Simulation summary

Calculations on Ba (I4/mmm, #139) with PBEsol+D3(BJ) yield a N(E) within ~0.4 eV of E_F of 1.365 states/eV per atom, a Hill shear modulus of 7.32 GPa, a Young's modulus (Voigt–Reuss–Hill average) of 17.59 GPa, an energy relative to the body-centred cubic (bcc) structure of -6.61 meV atom⁻¹ and a Poisson's ratio ν_H in the Hill approximation of 0.201. In experiments on Ba (Im-3m), the shear modulus is 5 GPa and the Young's modulus is 12.7 GPa (293 K, low reliability). In experiments on Ba (bcc, Im-3m), the Poisson's ratio is 0.28.

With PBEsol, we obtain for Nb3CoNi4Si4 (Pm, #6) a N(E) within ~0.4 eV of E_F of 0.709 states/eV per atom.

With PBE, we obtain for HfGe2NbO8 (C222, #21) (+2.4% [010] uniaxial strain, lateral dimensions fixed) a N(E) within ~0.4 eV of E_F of 0.220 states/eV per atom, a strain energy of 3.127 meV atom⁻¹ and an axial stress under uniaxial loading (tensile positive) of 3.699 GPa.

Calculations on HfZr3Si8 (Amm2) with r2SCAN yield a N(E) within ~0.4 eV of E_F of 0.223 states/eV per atom.

Calculations on one-dimensional long-period superstructure PdCu3 (P4/mmm, #123) (pressure: 3 GPa) with PBEsol yield a N(E) within ~0.4 eV of E_F of 0.297 states/eV per atom.

With LAK, we obtain for Pd3Ni4Ge4Si (I4mm, #107) (+1% biaxial strain parallel to (001)) a N(E) within ~0.4 eV of E_F of 0.387 states/eV per atom.

With r2SCAN, we obtain for Co5Ag6Cu (P3m1, #156) (-3.6% (10-10) biaxial strain, out-of-plane dimension fixed) a N(E) within ~0.4 eV of E_F of 0.583 states/eV per atom, a DOS spin polarization near E_F of -55.91 % and a maximum site-projected spin moment of 2.002 Bohr magnetons.

With vdW-DF2, we obtain for WNb3Se7Te (P3m1, #156) (+1.5% (0001) biaxial strain, out-of-plane dimension fixed) (remark: doubtful) a N(E) within ~0.4 eV of E_F of 0.594 states/eV per atom.

With r2SCAN, we obtain for SnSiGe2 (P3m1) (P3m1 order with 75% unlike pairs) a N(E) within ~0.4 eV of E_F of 0.076 states/eV per atom.

Calculations on NbSSe (P-6m2) (P-6m2 order with 30% unlike pairs) with GFN1-xTB (tight binding) yield a N(E) within ~0.4 eV of E_F of 1.072 states/eV per atom.

With PBE, we obtain for Mo2TiN3 (P2/m, #10) a N(E) within ~0.4 eV of E_F of 0.648 states/eV per atom.

Calculations on ZrNbN2 (Pmma, #51) with rev-vdW-DF2 yield a N(E) within ~0.4 eV of E_F of 0.410 states/eV per atom.

With PBE+D3, we obtain for Ga6As2PSb3 (P31m, #157) a N(E) within ~0.4 eV of E_F of 0.062 states/eV per atom.

Calculations on CoNi3Si8 (Cmmm, #65) (uniaxial strain ∥ [010]: +1.5%) with LDA yield a N(E) within ~0.4 eV of E_F of 0.206 states/eV per atom.

With PBEsol, we obtain for B5AlSb6 (P3m1, #156) a N(E) within ~0.4 eV of E_F of 0.113 states/eV per atom.

With r2SCAN, we obtain for CoWP (Pnma, #62) (shear strain of +3.6% between the [010] and [001] directions) a N(E) within ~0.4 eV of E_F of 0.558 states/eV per atom, a strain energy of 6.085 meV atom⁻¹ and a τ_shear of 4.476 GPa.